{"compound": "orthorhombic Hf3Ru4Ge", "space_group": "Pmmm, #47", "method": "r2SCAN meta-GGA", "elastic constant C11 [GPa]": 389, "elastic constant C12 [GPa]": 130, "elastic constant C13 [GPa]": 128, "elastic constant C22 [GPa]": 343, "elastic constant C23 [GPa]": 170, "elastic constant C33 [GPa]": 357}
{"compound": "Mn2ZnC", "space_group": "R3m", "method": "r2SCAN meta-GGA", "average interband contribution to Im(ε) in the 800–2500 nm range": 37}
{"compound": "tetragonal BaLa5Zn4", "space_group": "P4/mmm, #123", "method": "r2SCAN meta-GGA", "worst-axis resistivity scaling figure of merit ρ_0 × λ [×10⁻¹⁶ Ω m²]": 55.7, "transport spin polarisation [%]": -2}
{"compound": "orthorhombic Gd3AcV4O16", "space_group": "C222, #21", "method": "r2SCAN meta-GGA", "V_zz(Ac) [×10²¹ V/m²]": 8.56, "η of the EFG at Ac": 0.68}